Q: What does r2SCAN give for La2CuGeN [P21/m]?
A: The n(Ge 4s) per atom summed over filled states is 1.4, the centre of gravity of the occupied Ge 4s states with respect to the Fermi energy is -8.23 eV, the n(Ge 4p) per atom summed over filled states is 3.3, the centre of gravity of the occupied Ge 4p states with respect to the Fermi energy is -1.77 eV, the n(N 2p) per atom summed over filled states is 4.0 and the centre of gravity of the occupied N 2p states with respect to the Fermi energy is -3.24 eV.

Task: estimate the r2SCAN result for Ag1 F6 Hf1 K1 [P312].
Answer: n(F 2p) per atom summed over filled states 5.6 and centre of gravity of the occupied F 2p states with respect to the top of the valence band -3.65 eV

Task: estimate the r2SCAN result for TiAsTe [Immm].
Answer: n(Te 5s) per atom summed over filled states 1.8, centre of gravity of the occupied Te 5s states with respect to the Fermi energy -11.59 eV, n(Te 5p) per atom summed over filled states 4.2 and centre of gravity of the occupied Te 5p states with respect to the Fermi energy -3.31 eV

Q: What does r2SCAN give for O5 Sb5 Tb9 [P4/n]?
A: The n(O 2p) per atom summed over filled states is 4.8 and the centre of gravity of the occupied O 2p states with respect to the Fermi energy is -6.00 eV.